DFT results

Cs2Bi2O5 (P1), -0.75% strain applied along the [100] axis by DFT-HSE06 -> computed Eg 2.4 eV
MgLu3O (Pm-3m), same cell size and shape as MgLa3O by LAK -> computed Eg 0.0 eV
NbRuPd (P63/mmc) by HISS+SOC -> computed Eg 0.0 eV
Y2Se2Te (Immm) by DFT-HSE06 -> computed Eg 2.2 eV
InAl5 (Pmmm), same cell size and shape as AgAl5 by AM05 -> computed Eg 0.0 eV
Ge3Si2C (I-4m2), external pressure of 10 GPa by GFN1-xTB (tight binding) -> computed Eg 0.0 eV
FePt5 (Cmmm) by AM05 -> computed Eg 0.0 eV
polar orthorhombic HfO2 (Pca21), -1% strain applied along the [010] axis by DFT-HSE06 -> computed Eg 6.1 eV [experiment: unstrained HfO2 (amorphous): band gap 5.7 eV (electron energy loss spectroscopy)]
BaPdO3 (P6322) by B3PW91 -> computed Eg 3.7 eV
ilmenite NiTiO3 by r2SCAN0 (remark: not the ground state) -> computed Eg 5.5 eV
TaW5Mo2 (I4/mmm) by DFT-r2SCAN -> computed Eg 0.0 eV
NaGeSb (P63mc), under biaxial strain of -1% in the (0001) plane by vdW-DF3-opt2 -> computed Eg 0.0 eV
LiGeP (R3m) by DFT-HSE06 -> computed Eg 0.8 eV
VTe2 (P-3m1), +1.2% shear strain between [1-100] and [0001] by HISS -> computed Eg 0.0 eV
NaTaF6 (P42/mcm) by DFT-HSE06 -> computed Eg 8.3 eV
BiSeBr (P63mc) by DD-RSH-CAM -> computed Eg 2.2 eV [experiment: BiSeBr (Pnma): optical gap 1.5 eV (light polarised E parallel to c)]
H5NI2 (Imm2) by DD-PBE0 -> computed Eg 5.8 eV
YTaN2 (P63/mmc), same cell size and shape as ScTaN2 by DFT-HSE06 -> computed Eg 0.0 eV
LaCuP (P63/mmc), same cell size and shape as LaRhP by DFT-PBEsol -> computed Eg 0.0 eV
GeSbSe3 (R-3) by HSE06+D3(BJ) -> computed Eg 0.4 eV
ZrTa3Si2Ge2Te4 (Fmm2) by DFT-PBEsol -> computed Eg 0.0 eV
CuC2N2Se2 (P-1) by HISS -> computed Eg 1.8 eV
Cs2KCuF6 double perovskite, under biaxial strain of -0.8% in the (111) plane by evGW0@r2SCAN -> computed Eg 6.4 eV
LaPt4Zn (Cmmm) by DFT-HSE06 -> computed Eg 0.0 eV
WTiC (P-3m1) by DFT-HSE06 -> computed Eg 0.0 eV
Ti2VSi2 (P4/mbm), -1% uniaxial strain along [110] by DFT-r2SCAN -> computed Eg 0.0 eV
Al2PSb (R3m), external pressure of 1 GPa by DFT (LDA) -> computed Eg 0.4 eV
RbCsI2O6 (Pm) by DD-RSH-CAM -> computed Eg 5.1 eV
LuTaO4 (P2/c) by DD-RSH-CAM (remark: doubtful: the step to a band edge, which was taken from another method's bands, may not hold here) -> computed Eg 7.2 eV
HfTa2W3 (Cmm2), same cell size and shape as TiTa2W3 by DFT (LDA) -> computed Eg 0.0 eV
MgGe2O5 (Cmcm) by rSCAN -> computed Eg 3.2 eV
Fe2CoB2 (P2/m) by HSE03 (remark: doubtful: the cell isn't fully relaxed) -> computed Eg 0.0 eV